Calculated properties

At the ωB97X-D3(BJ) level, gaseous ReOCl⁻ (doublet, anion of: chlorooxorhenium) shows a Hirshfeld charge on Re of -0.24 e, a Hirshfeld charge on O of -0.40 e, a Hirshfeld charge on Cl of -0.36 e, a Hirshfeld spin density on Re of 1.04, a Hirshfeld spin density on O of -0.04 and a Hirshfeld spin density on Cl of 0.00.
At the r2SCAN+rVV10 level, Ni2 cluster adsorbed on monolayer WS$_2$ (lowest-energy flat-lying configuration) shows a shortest intracluster Ni–Ni distance of 3.11 angstrom, a shortest distance to a surface S atom of 2.07 angstrom, a net atomic charge summed over the cluster, Bader method of 0.71 e, a μ$_{spin}$(cluster), Hirshfeld of 0.0 μB and an E$_{adh}$, frozen free-cluster reference (positive = bound) of 5.13 eV.
According to B2GP-PLYP-D3(BJ)//ωB97X-D3(BJ), the gas-phase electron-impact dissociative ionization NbS + e⁻ → S⁺ + Nb + 2e⁻ (remark: not checked against measurements) has a minimum energy thermochemically required for the reaction at 0 K of 15.83 eV.
At the DFT-HSE06 level, a chlorine–vacancy defect pair (Cl$_{O}$–Va$_{O}$) in baddeleyite (ZrO$_2$) (charge -2, spin 1/2, on the O site with 4 Zr at a mean 2.21 Å and the O site with 3 Zr at a mean 2.09 Å, about C1 symmetry, nucleus: Zr with 6 O at 2.08 to 2.28 Å, 3.28 Å from the atom with the most spin) (remark: hardly checked against measurements for such a metal; much of the isotropic part may be the PAW potential's error; the isotropic part is numerically unsure by about 3 MHz; the orbital term is left out, and may be large; the isotropic part lacks core polarization) shows a ⁹¹Zr principal hyperfine coupling constant of smallest magnitude of -5.05 MHz, an A(⁹¹Zr) principal value (middle in magnitude) of 6.56 MHz and an A(⁹¹Zr) principal value (largest in magnitude) of -7.70 MHz.
At the r2SCAN+rVV10 level, the removal of one surface atom as ZnBr2(g) on rearranged form of amorphous InGaZnO4 with OH, after replacing 3.4 OH per nm² by Br (1.16 nm² cell) (remark: not checked against measurements; a rebuilt layer, which a real surface needn't reach; an upper bound; one patch of a glass that a learned potential made) shows a lowest removal energy found among the sites, with any ligands supplied by the surface of 4.11 eV.
According to RPBE//rev-vdW-DF2, the reaction Me-amd* + CH3CH2OH* → HMe-amd* + CH3CH2O* on Cu(111) (HMe-amd: N,N'-dimethylacetamidine, Me-amd: N,N'-dimethylacetamidinate) has an E$_{act}$ vs. separately adsorbed reactants of 0.37 eV.
According to DFT-r2SCAN, an O atom (bonded to 2 Ga and 2 Zn; to 2 Ga and 1 Zn without the defect; 3.54 Å from the defect) at interstitial H (charge -1; as a hydroxyl; nearest metals In at 2.5 Å, Zn at 2.5 Å, In at 2.9 Å, Zn at 3.0 Å and In at 3.2 Å) in amorphous In-Ga-Zn oxide (In:Ga:Zn = 2:2:1) (remark: not checked against measurements; a learned potential made the glass; metals trap two of the electrons, and in HSE06 such forms are almost never as stable as charge +1; includes a lasting rearrangement of the glass; without the cell's charged background, about 0.2 eV higher per unit of positive charge; with the core hole its sign may differ) has an initial-state O 1s core-level binding energy shift relative to the O average in the defect-free film of 0.43 eV and an initial-state O 1s core-level binding energy shift relative to the same atom in the defect-free structure of 0.26 eV.
According to PBEsol ΔSCF on r2SCAN+rVV10 geometries, an F atom (in C4F5; bonded to C; F-C 1.30 Å) of reacted hexafluorobutadiene (split into C5H3F5 (with CH3 from the slab, with no bond to the surface) and F (on Si)) on CH$_3$-terminated amorphous SiO$_2$ (4.1 Si-CH$_3$ nm⁻²) (coverage 0.69 × 10¹⁴ cm⁻²) (remark: not checked against measurements; one small patch, and a learned potential made the glass; other products may be lower) has a F 1s XPS peak shift on the binding-energy scale (zero at F bonded to C in gas-phase C$_4$F$_6$, with its heavy neighbor 1.35 Å away) of -0.15 eV.